Task: estimate the DFT (r2SCAN) result for orthorhombic niobium iron arsenide (NbFeAs) (Pnma).
Answer: energy of formation -0.4 eV/atom

Q: What does DFT (r2SCAN) give for a substitutionally disordered alloy of Sr₀.₂₃₈Ba₀.₇₆₂TiO₃ (Pm3̄m) (remark: The cell didn't keep the structure that is given, since the atoms of one kind of site moved 0.12 Å together, so its values are those of a distorted form)?
A: The energy of formation is -3.4 eV/atom.

Q: What does DFT (r2SCAN) give for a substitutionally disordered alloy of GaP₀.₄₉₁As₀.₅₀₉ (F4̄3m)?
A: The energy of formation is -0.5 eV/atom.

Task: estimate the DFT (r2SCAN) result for monoclinic tantalum chromium carbide (Ta₂Cr₂C₃) (C2/m).
Answer: energy of formation -0.4 eV/atom

Task: estimate the DFT (r2SCAN) result for tetragonal palladium platinum sulfide (Pd₃PtS₄) (P4₂/m).
Answer: energy of formation -0.5 eV/atom

Task: estimate the DFT (r2SCAN) result for monoclinic gallium titanium fluoride (Ga₂TiF₈) (C2/m).
Answer: energy of formation -3.0 eV/atom

Q: What does DFT (r2SCAN) give for a substitutionally disordered alloy of Ag₀.₃₁₂Cu₂.₆₈₈PS₄ (Pmn2₁)?
A: The energy of formation is -0.4 eV/atom.

Task: estimate the DFT (r2SCAN) result for a substitutionally disordered alloy of Nb₀.₂₅Cr₀.₇₅ (Im3̄m).
Answer: energy of formation 0.2 eV/atom

Task: estimate the r²SCAN+rVV10 result for huangite CaAl₆S₄O₂₈H₁₂.
Answer: energy of formation -2.1 eV/atom

Q: What does DFT (r2SCAN) give for orthorhombic LaTiO3 (Pnma)?
A: The energy of formation is -3.5 eV/atom.

Q: What does DFT (r2SCAN) give for cubic indium aluminum phosphide (In₃AlP₄) (P4̄3m)?
A: The energy of formation is -0.5 eV/atom.

Task: estimate the r²SCAN+rVV10 result for In7AlP8 (F-43m).
Answer: energy of formation -0.4 eV/atom

Task: estimate the r²SCAN+rVV10 result for trigonal La-Co compound La₂Co₃ (P3̄m1).
Answer: energy of formation 0.0 eV/atom

Task: estimate the r²SCAN+U result for a substitutionally disordered alloy of Ni₁.₅Zn₀.₅P₂O₇ (C2/m).
Answer: energy of formation -2.1 eV/atom

Q: What does DFT (r2SCAN) give for triclinic silver iron fluoride (Ag₃FeF₈) (P1)?
A: The energy of formation is -1.7 eV/atom.

Task: estimate the DFT (r2SCAN) result for tetragonal rubidium copper selenide (RbCu₄Se₃) (P4/mmm).
Answer: energy of formation -0.5 eV/atom

Q: What does r²SCAN+rVV10 give for rock-salt barium monosulfide?
A: The energy of formation is -2.4 eV/atom.
As measured, it has a formation enthalpy of -110 kcal/mol, or -2.39 eV/atom (298 K).

Q: What does r²SCAN+rVV10 give for 1T-TiSeS?
A: The energy of formation is -1.4 eV/atom.

Task: estimate the r²SCAN+rVV10 result for triclinic Hg₃GeO₄ (P1).
Answer: energy of formation -0.9 eV/atom

Task: estimate the r²SCAN+rVV10 result for PtSnSe4 (P2/m).
Answer: energy of formation -0.5 eV/atom

Task: estimate the DFT (r2SCAN) result for hexagonal silver hafnium fluoride (Ag₂HfF₆) (P6̄2m).
Answer: energy of formation -2.8 eV/atom

Q: What does r²SCAN+rVV10 give for triclinic Np₃O₈F₂ (P1̄)?
A: The energy of formation is -3.0 eV/atom.

Task: estimate the DFT (r2SCAN) result for a substitutionally disordered alloy of Cu₀.₄₉₂Ag₀.₅₀₈ (Fm3̄m).
Answer: energy of formation 0.1 eV/atom

Q: What does DFT (r2SCAN) give for a substitutionally disordered alloy of Cu₀.₇₅Ag₀.₂₅CrSe₂ (R3m)?
A: The energy of formation is -0.6 eV/atom.

Q: What does r²SCAN+rVV10 give for BaCaNiZn (R3m)?
A: The energy of formation is -0.1 eV/atom.

Q: What does r²SCAN+rVV10 give for a substitutionally disordered alloy of Pt₀.₉₄₃Po₀.₀₅₇S₂ (P3̄m1)?
A: The energy of formation is -0.4 eV/atom.

Q: What does r²SCAN+rVV10 give for monoclinic barium rhodium phosphide (Ba₆Rh₂P) (C2/m)?
A: The energy of formation is -0.5 eV/atom.

Q: What does DFT (r2SCAN) give for a substitutionally disordered alloy of Ti₀.₆₂₅Hf₀.₃₇₅O₂ (Pbca)?
A: The energy of formation is -3.5 eV/atom.

Task: estimate the r²SCAN+U+rVV10 result for orthorhombic thallium nickel fluoride (Tl₃Ni₂F₇) (Cmmm).
Answer: energy of formation -2.1 eV/atom

Task: estimate the r²SCAN+U result for Ba3NiNb2O9 (P-3m1).
Answer: energy of formation -3.1 eV/atom

Task: estimate the DFT (r2SCAN) result for a random alloy of La0.65Y0.35NbO4 (C2/c).
Answer: energy of formation -3.4 eV/atom

Q: What does r²SCAN+rVV10 give for a substitutionally disordered alloy of Cd₀.₇₅Sn₀.₂₅Se (P6₃mc) (remark: The cell didn't keep the structure that is given, since its atoms moved up to 1.1 Å from their sites, so its values are those of a distorted form)?
A: The energy of formation is -0.6 eV/atom.